crystal  symmetry  experiment  method  result
SrZnB$_2$O$_5$  C2  -  r2SCAN  phonon cutoff frequency 1497 cm-1; highest long-wavelength LO phonon frequency ω$_{LO}$ 1494 cm-1; average phonon frequency ⟨ω⟩ 514 cm-1; equivalent Debye temperature for the first phonon frequency moment 987 K; width of the largest phonon bandgap 165 cm-1; zero-point energy (ZPE) 95.7 meV per atom
CdZn4S5  P3m1  -  r2SCAN  phonon cutoff frequency 348 cm-1; average phonon frequency ⟨ω⟩ 203 cm-1; equivalent Debye temperature for the first phonon frequency moment 389 K; width of the largest phonon bandgap 61 cm-1; zero-point energy (ZPE) 37.7 meV per atom; isochoric specific heat capacity (298 K) 0.425 J/g·K
Y$_2$TeO$_6$  P2$_1$2$_1$2$_1$  -  r2SCAN  phonon cutoff frequency 767 cm-1; highest long-wavelength LO phonon frequency ω$_{LO}$ 767 cm-1; average phonon frequency ⟨ω⟩ 370 cm-1; equivalent Debye temperature for the first phonon frequency moment 710 K; width of the largest phonon bandgap 0 cm-1; zero-point energy (ZPE) 68.8 meV per atom
Y$_2$NiB$_4$O$_{10}$  P2$_1$/c  -  r2SCAN+U  phonon cutoff frequency 1317 cm-1; highest long-wavelength LO phonon frequency ω$_{LO}$ 1304 cm-1; average phonon frequency ⟨ω⟩ 557 cm-1; equivalent Debye temperature for the first phonon frequency moment 1069 K; width of the largest phonon bandgap 33 cm-1; zero-point energy (ZPE) 103.7 meV per atom
BaAu$_2$SnSeS$_3$  P1  -  r2SCAN+rVV10  phonon cutoff frequency 348 cm-1; highest long-wavelength LO phonon frequency ω$_{LO}$ 348 cm-1; average phonon frequency ⟨ω⟩ 153 cm-1; equivalent Debye temperature for the first phonon frequency moment 294 K; width of the largest phonon bandgap 64 cm-1; zero-point energy (ZPE) 28.5 meV per atom
C$_4$H$_6$MnN$_6$O$_3$  P2$_1$/c  -  r2SCAN+rVV10  phonon cutoff frequency 3698 cm-1; average phonon frequency ⟨ω⟩ 911 cm-1; equivalent Debye temperature for the first phonon frequency moment 1747 K; width of the largest phonon bandgap 1008 cm-1; zero-point energy (ZPE) 169.4 meV per atom; isochoric specific heat capacity (298 K) 1.16 J/g·K
V$_2$CAs MAX phase  -  Debye temperature = 444 K (211 MAX phase, calorimetric)  r2SCAN  phonon cutoff frequency 642 cm-1; average phonon frequency ⟨ω⟩ 324 cm-1; equivalent Debye temperature for the first phonon frequency moment 622 K; width of the largest phonon bandgap 187 cm-1; zero-point energy (ZPE) 60.3 meV per atom; isochoric specific heat capacity (298 K) 0.424 J/g·K
Cs$_2$Sn$_2$O$_3$  Pnma  -  r2SCAN+rVV10  phonon cutoff frequency 648 cm-1; average phonon frequency ⟨ω⟩ 216 cm-1; equivalent Debye temperature for the first phonon frequency moment 415 K; width of the largest phonon bandgap 87 cm-1; zero-point energy (ZPE) 40.2 meV per atom; isochoric specific heat capacity (298 K) 0.277 J/g·K
sillenite bismuth silicon oxide  -  -  r2SCAN  phonon cutoff frequency 882 cm-1; highest long-wavelength LO phonon frequency ω$_{LO}$ 882 cm-1; average phonon frequency ⟨ω⟩ 290 cm-1; equivalent Debye temperature for the first phonon frequency moment 557 K; width of the largest phonon bandgap 207 cm-1; zero-point energy (ZPE) 54.0 meV per atom
CaPdSi  P21/c  -  r2SCAN  phonon cutoff frequency 378 cm-1; average phonon frequency ⟨ω⟩ 185 cm-1; equivalent Debye temperature for the first phonon frequency moment 354 K; width of the largest phonon bandgap 46 cm-1; zero-point energy (ZPE) 34.3 meV per atom; isochoric specific heat capacity (298 K) 0.397 J/g·K
MnGaMoO$_6$  P4$_2$nm  -  r2SCAN+U  phonon cutoff frequency 797 cm-1; average phonon frequency ⟨ω⟩ 406 cm-1; equivalent Debye temperature for the first phonon frequency moment 779 K; width of the largest phonon bandgap 9 cm-1; zero-point energy (ZPE) 75.5 meV per atom; isochoric specific heat capacity (298 K) 0.511 J/g·K
beta-silver metavanadate  Cm  -  r2SCAN  phonon cutoff frequency 919 cm-1; highest long-wavelength LO phonon frequency ω$_{LO}$ 919 cm-1; average phonon frequency ⟨ω⟩ 341 cm-1; equivalent Debye temperature for the first phonon frequency moment 654 K; width of the largest phonon bandgap 0 cm-1; zero-point energy (ZPE) 63.4 meV per atom